According to transition-state theory on optB88-vdW//r2SCAN+rVV10, the reaction WCl5 → WCl4* + Cl* on amorphous SiO2 with 4.1 OH per nm² (1.45 nm² cell, gas at 10 Pa) (remark: r2SCAN+rVV10 missed its lab check on sticking probabilities; one patch of a glass that a learned potential made; the slab has a lower form; with estimated vibrations) has a log10(net TOF / s⁻¹) at 150 °C, without competing reactions of -21.8, a log10(net TOF / s⁻¹) at 250 °C, without competing reactions of -17.7, a log10(net TOF / s⁻¹) at 350 °C, without competing reactions of -14.9 and a log10(net TOF / s⁻¹) at 450 °C, without competing reactions of -12.9.
According to r2SCAN+rVV10, TiCl<sub>4</sub> on the rutile GeO<sub>2</sub> (110) surface, bare (adsorbed as the whole molecule, 0.93 per square nanometre) (remark: partly dissociated, with a bond stretched by over 18%; at best metastable, as a reacted form is lower in r2SCAN+rVV10) has a total Bader charge summed over the adsorbate atoms, net of nuclear charge of 0.09 e and an adsorption-induced change in vacuum level, ΔE<sub>vac</sub> of 0.15 eV.